SevenNet-0 (machine-learned potential) gives HfTi3N4 (space group P4/mmm) (-1% biaxial strain in the (001) plane) a volume per atom of 10.1 A^3/atom.